First-principles data

Zr4C2NO [Imma] / DFT (r2SCAN) / density of electronic states g(E) within roughly 0.4 eV on either side of the Fermi level: 0.261 states/eV per atom / energy relative to the Cmmm ordering: -20.28 meV/atom
PdCoFe10 [C2/m, No. 12], uniaxially strained by -1% along [010] / r2SCAN+rVV10 / density of electronic states g(E) within roughly 0.4 eV on either side of the Fermi level: 0.533 states/eV per atom / spin polarization near the Fermi level: -51.48 % / highest spin moment of any atom: 3.017 Bohr magnetons
Cu6S3Se2Te [R3m, No. 160] / DFT (r2SCAN) / density of electronic states g(E) within roughly 0.4 eV on either side of the Fermi level: 0.752 states/eV per atom
Pt3Pd5W4 [C2, No. 5] / DFT (r2SCAN) / density of electronic states g(E) within roughly 0.4 eV on either side of the Fermi level: 0.513 states/eV per atom
CrMoSb4 [Cm, No. 8], ε_biax = +2.4% in the (001) plane / DFT (r2SCAN) / density of electronic states g(E) within roughly 0.4 eV on either side of the Fermi level: 0.432 states/eV per atom / highest spin moment of any atom: 3.238 Bohr magnetons / energy relative to the unstrained structure: 11.99 meV/atom / mean biaxial stress (tension positive): 3.450 GPa
Ta3Si [I-4, No. 82] / optB88-vdW / density of electronic states g(E) within roughly 0.4 eV on either side of the Fermi level: 0.672 states/eV per atom
V3TiSi2C6 [P3m1, No. 156], at the lattice parameters of TiMo3Si2C6 / DFT (r2SCAN) (remark: doubtful: the average over energy may be far from the value at the Fermi level itself, and can even change the other way) / density of electronic states g(E) within roughly 0.4 eV on either side of the Fermi level: 0.416 states/eV per atom
AlNi12P3 [P4/mmm, No. 123], ε_biax = -1.6% in the (100) plane / DFT-PBEsol / density of electronic states g(E) within roughly 0.4 eV on either side of the Fermi level: 0.726 states/eV per atom / energy relative to the unstrained structure: 5.600 meV/atom / mean biaxial stress (tension positive): -5.509 GPa
Zr3As4 [I-43d, No. 220], uniaxially strained by -0.8% along [001] / DFT (r2SCAN) / density of electronic states g(E) within roughly 0.4 eV on either side of the Fermi level: 0.210 states/eV per atom / energy relative to the unstrained structure: 0.713 meV/atom / tension-positive uniaxial stress: -1.441 GPa
titanium monotelluride (TiTe) [Cmcm, No. 63] / AM05 / density of electronic states g(E) within roughly 0.4 eV on either side of the Fermi level: 0.766 states/eV per atom
Al2Ni3Co3Nb4 [Pm, No. 6] / DFT-PBEsol / density of electronic states g(E) within roughly 0.4 eV on either side of the Fermi level: 1.177 states/eV per atom
ReNiSn [P-42m] / DFT (r2SCAN) / density of electronic states g(E) within roughly 0.4 eV on either side of the Fermi level: 1.005 states/eV per atom / energy relative to the F-43m ordering: 49.72 meV/atom
Zn3Mg3Ni4Sr2 [P2/m, No. 10] / DFT-PBEsol / density of electronic states g(E) within roughly 0.4 eV on either side of the Fermi level: 0.526 states/eV per atom / isotropic shear modulus μ (Hill approximation): 35.03 GPa / E_VRH: 89.65 GPa / energy relative to the Cmmm ordering: -21.27 meV/atom / Voigt-Reuss-Hill Poisson ratio ν_VRH: 0.280 / polycrystalline P-wave velocity: 4.669 km/s
VCoSi [Pnma], +2% biaxial strain in the (010) plane / DFT (r2SCAN) / density of electronic states g(E) within roughly 0.4 eV on either side of the Fermi level: 0.631 states/eV per atom / mean biaxial stress (tension positive): 5.979 GPa
Ti3NbSi2 [Fmm2] / DFT (r2SCAN) / density of electronic states g(E) within roughly 0.4 eV on either side of the Fermi level: 0.550 states/eV per atom
Ta3ZrC2 [C2/m, No. 12], at the lattice parameters of TiTa3C2 / rev-vdW-DF2 / density of electronic states g(E) within roughly 0.4 eV on either side of the Fermi level: 0.480 states/eV per atom